DFT results

Calculations on neutral V<sub>Sb</sub> in LaIrSb (P31m) (27-atom supercell, elemental reference states) with OFR2 (remark: doubtful: it includes the strain energy of another functional's geometry) yield a formation energy of 1.52 eV.

With r2SCAN, we obtain for a neutral Li vacancy in LiBH4 (Ama2) (48-atom cell, from the pure elements) (remark: doubtful: it includes the strain energy of another functional's geometry) a formation energy of 5.01 eV.

With PBEsol, we obtain for neutral v<sub>O</sub> (2-fold site) in glaserite-type K<sub>3</sub>ScV<sub>2</sub>O<sub>8</sub> (42-atom supercell, elemental reference states) a formation energy of 5.26 eV.

With r2SCAN, we obtain for neutral V<sub>Rh</sub> in cubic Laves phase PuRh<sub>2</sub> (Pu-rich environment, 24 atoms per supercell) (remark: doubtful: it includes the strain energy of another functional's geometry) a formation energy of 0.23 eV.